DFT results

When TaTiRh4Al6 (No. 139) is calculated with MACE-MPA-0 (machine-learned potential), the heat of formation is -0.83 eV atom⁻¹.
We ran MACE-MPA-0 (machine-learned potential) on ScMnPb (No. 194) and found that its Voigt–Reuss–Hill shear modulus is 36.92 GPa, its VRH-averaged elastic modulus E is 95.61 GPa, its stiffness matrix element C11 is 147.3 GPa, its stiffness matrix element C12 is 83.93 GPa, its stiffness matrix element C13 is 40.89 GPa and its stiffness matrix element C33 is 101.6 GPa.
When Mg2PtCu (No. 225) is calculated with r2SCAN meta-GGA, the heat of formation is -0.53 eV atom⁻¹.
When ordered Sc0.5Ga0.5YN2 (No. 65) is calculated with DFT-LDA, the V/N is 12.4 Å^3/atom.